Calculated properties

At the BLYP+D3(BJ)-ATM level, Te replacing Mg in ilmenite-type MgGeO<sub>3</sub> [#148] (1 of 8 replaced) shows a substitutional energy of 9.3 eV. At the GGA-PBEsol level, Ca4Bi2AsPO12 [Cm] shows an electron band mass of 0.90 m0. According to r²SCAN, As substituting for Si in Sc4Si3 [I-43d] (1 in 12) has a substitutional energy of -1.5 eV. At the GGA-PBEsol level, monoclinic BaCuNiF<sub>6</sub> (barium copper nickel fluoride) [#5] shows a maximum atom-resolved spin moment of 1.712 Bohr magnetons. At the MACE-MPA-0 (machine-learned potential) level, monoclinic Cu<sub>4</sub>Zn<sub>2</sub>SnGeSe<sub>8</sub> [#5] shows a polycrystalline shear wave velocity of 2.043 km s⁻¹ and a Debye temperature (elastic) of 238.6 K. According to GGA-PBEsol, Pb replacing Ta in tetragonal Ta<sub>4</sub>N<sub>5</sub> (tantalum nitride) [#87] (1 of 16 replaced) has an electronic DOS in a window of about ±0.4 eV centered on the Fermi energy of 0.223 states/eV per atom. According to r²SCAN, the (001) surface of Ti8Al [I4/mmm] (5.9 Å film) has an electronic DOS in a window of about ±0.2 eV centered on the Fermi energy of 1.256 states/eV per atom. At the r2SCAN+rVV10 level, the (100) facet of tetragonal Sc<sub>5</sub>SbTe<sub>4</sub> [#87] (9.2 Å thin film) shows an electronic DOS in a window of about ±0.2 eV centered on the Fermi energy of 0.685 states/eV per atom. At the r²SCAN level, the (101) facet of tetragonal Nb<sub>4</sub>NiAs (niobium nickel arsenide) [#124] (7.8 Å thin film) shows a surface energy of 2.1 J/m2. According to HSE, Ge replacing As in Th3P4-type Pa<sub>3</sub>As<sub>4</sub> (1 of 16 replaced) has an electronic DOS in a window of about ±0.4 eV centered on the Fermi energy of 0.962 states/eV per atom. At the r2SCAN+rVV10 level, Co substituting for Rh in a sheet of RhAlCl6 (1 in 4) (remark: doubtful: it includes the strain energy of another functional's geometry) shows a substitutional energy of 0.0 eV. At the HSE level, neutral Li in an interstitial position in trigonal BaVAsO<sub>6</sub> [#149] (supercell size: 27 atoms, reference: pure elements) (remark: doubtful: it includes the strain energy of another functional's geometry) shows an E<sub>f</sub> of -2.3 eV. According to HSE, Al2SeS2 [Cc] has an atomic volume of 23 A^3/atom. According to r²SCAN, monoclinic Ti-Pd-Co-Cu compound Ti<sub>8</sub>Pd<sub>2</sub>CoCu [#12] has an average distance from Cu to its 12 nearest neighbors of 2.824 angstrom and an average distance from Co to its 12 nearest neighbors of 2.790 angstrom. At the HSE level, the (110) facet of tetragonal Ca-Zn-In compound Ca<sub>5</sub>ZnIn<sub>4</sub> [#123] (10.7 Å thin film) (remark: doubtful: the cells may differ in a second way, such as a distortion that only some of them made, so their differences needn't come from the stated change) shows a work function of 3.2 eV. According to GGA-PBEsol, the (010) surface of Li2O [Pnma] (7.7 Å film) has a surface energy of 0.9 J/m2. At the GGA-PBEsol level, orthorhombic Sc<sub>12</sub>Te<sub>11</sub>BrS<sub>12</sub> [#44] shows an electronic DOS in a window of about ±0.4 eV centered on the Fermi energy of 0.342 states/eV per atom. According to r²SCAN, trigonal Cd<sub>3</sub>STe<sub>2</sub> [#156] has an a-axis lattice constant of 4.476 angstrom and a lattice parameter c of 21.99 angstrom. At the HISS level, Li replacing In in rhombohedral In<sub>2</sub>O<sub>3</sub> (x_Li = 25%) shows a calculated largest energy gap near the Fermi level of 2.071 eV, a calculated E<sub>gap</sub> (HOMO-LUMO) of 1.576 eV, a total spin magnetic moment of the cell of 2 Bohr magnetons and a maximum atom-resolved spin moment of 0.659 Bohr magnetons. Experiment gives undoped In2O3 (corundum (α), R-3c) an optical gap of 3.7 eV. At the r2SCAN+rVV10 level, Ti replacing Sn in tetragonal Ag<sub>2</sub>InSnTe<sub>4</sub> (silver indium tin telluride) [#121] (1 of 4 replaced) shows a substitutional energy of -1.3 eV. At the GGA-PBEsol level, Ta replacing Mo in rhombohedral Mo<sub>3</sub>Te<sub>4</sub> (molybdenum telluride) [#148] (1 of 12 replaced) shows a calculated E<sub>gap</sub> (HOMO-LUMO) of 0.000 eV. At the r²SCAN level, FeRuSrGe2 [I-4m2] shows an electronic DOS in a window of about ±0.4 eV centered on the Fermi energy of 0.518 states/eV per atom, a spin polarization near E<sub>F</sub> of -26.10 % and a maximum atom-resolved spin moment of 2.337 Bohr magnetons. According to r2SCANh, YSc3In2N6 [P-3m1] has a calculated largest energy gap near the Fermi level of 1.954 eV and a calculated E<sub>gap</sub> (HOMO-LUMO) of 1.954 eV. According to PET-OMat-S (machine-learned potential), the (101) facet of tetragonal Cu<sub>2</sub>ZnCl<sub>4</sub> (copper zinc chloride) [#121] (9.5 Å thin film) has a surface energy of 0.1 J/m2.